DFT results

Q: What does HISS give for the (110) face of Ca4PbTe5 in I4/mmm (film thickness 9.5 Å) (remark: doubtful: it includes the strain energy of another functional's geometry)?
A: The surface formation energy is 0.31 J m⁻².